{"compound": "TaS3", "space_group": "Cmcm", "method": "HSE06+D3(BJ)", "ΔEf [eV/atom]": -1.01}
{"compound": "2H delafossite YCuO₂", "system": "ε_biax = -4.5% in the (0001) plane", "expt.": "unstrained YCuO2 (phase not stated): optical gap = 3.5 eV", "method": "r2SCANh", "calculated energy band gap [eV]": 3.68}
{"compound": "La₄In₃", "space_group": "R3̄", "method": "DFT (PBEsol)", "mean density of states in a window of roughly ±0.4 eV centred on EF [states/eV per atom]": 1.022, "GH [GPa]": 17.98, "E_Hill [GPa]": 48.12, "stiffness matrix element C11 [GPa]": 83.09, "stiffness matrix element C12 [GPa]": 39.98, "stiffness matrix element C13 [GPa]": 25.92}
{"compound": "BaNiO₂", "space_group": "P3₁21", "system": "↑↑↓ spin order", "method": "hybrid DFT (HSE06)", "maximum site-projected spin moment [Bohr magnetons]": 1.643}